When the reaction HfCl4 → HfCl3* + Cl* at a full inhibitor layer of aniline (bound by aniline → C6H6N* + ½ H2; 3.5 per nm²) on W(110) surface covered by half a monolayer of oxygen on triply coordinated sites in a (2×1) pattern (supercell area 1.70 nm², p_gas = 10 Pa) is calculated with transition-state theory on r2SCAN+rVV10 (remark: not checked against measurements; the product can fall back, so it assumes a further step that takes 1 s; the top may be a constrained point on the way into the layer; with estimated vibrations), the log10 of the net turnover frequency in s⁻¹ at 150 °C, neglecting competing reactions is -19.7, the log10 of the net turnover frequency in s⁻¹ at 250 °C, neglecting competing reactions is -18.5 and the log10 of the net turnover frequency in s⁻¹ at 350 °C, neglecting competing reactions is -17.7. When the reaction Mo(NMe2)3* + H2 → MoH(NMe2)2* + HNMe2 on methylated amorphous SiO2 (a model of SiOCH), with 2.8 Si-CH3 and 1.4 OH per nm², carrying the product of O-H* + Mo(NMe2)4 → O-Mo(NMe2)3* + HNMe2 (supercell area 1.45 nm², p_gas = 10 Pa) is calculated with transition-state theory on r2SCAN+rVV10 (remark: not checked against measurements; a bond of the adsorbed molecule is much longer than in the gas; a structure isn't fully relaxed; one patch of a glass that a learned potential made; the reference surface isn't in its lowest form; the reference surface relaxed to a lower form; the slab may have a lower form), the log10 of the net turnover frequency in s⁻¹ at 150 °C, neglecting competing reactions is -9.5, the log10 of the net turnover frequency in s⁻¹ at 250 °C, neglecting competing reactions is -7.3, the log10 of the net turnover frequency in s⁻¹ at 350 °C, neglecting competing reactions is -5.8 and the log10 of the net turnover frequency in s⁻¹ at 450 °C, neglecting competing reactions is -4.8.